DFT results

Compound	Symmetry	System	Theory	Remark	Result
CsRb2Ag3Bi2	R-3m	Zn substituting for Ag, 1 in 12	vdW-DF-cx	doubtful: it includes the strain energy of another functional's geometry	substitution energy E_sub 0.71 eV
ScNbB3	Cmcm, no. 63	-	r²SCAN+D3(BJ)	doubtful: it includes the strain energy of another functional's geometry	heat of formation -0.90 eV/atom
Cd6S5Se	C222, no. 21	-	AM05	-	heat of formation -0.60 eV/atom
Chevrel-phase YMo6Se8	-	Br on the Se site (BrSe) (next to 3 Mo and 1 Y), substitution level 1/16	DFT (PBEsol)	-	D(E) averaged from about 0.4 eV below to about 0.4 eV above E_F 0.271 states/eV per atom